compound, symmetry, functional, atomic volume [A^3/atom]
monoclinic SnCaP2Se6, P21, r²SCAN, 25.9
monoclinic SrPo6Te2, P21, r²SCAN, 38.5
La2ZnO4, I4/mmm, r2SCAN+rVV10, 14.5
HgPb5Bi2, I4/mmm, r²SCAN, 30.7
monoclinic Cu2Ca3NaO6, Cm, PBEsol, 12.1
MgPdIn, Pnma, r²SCAN, 18.6
monoclinic RbKI2O6, Pm, r²SCAN, 18.3
tetragonal MgCaGe2N4, I-4, r²SCAN, 12.4
α-AlNaO2, R-3m, r²SCAN, 9.4
orthorhombic YLuS3, Cmcm, r²SCAN, 22.0
hexagonal Sn3Pt2PdAc3, P-62m, r²SCAN, 25.9
monoclinic InTlCs2Cl6, P21/c, r2SCAN+rVV10, 32.9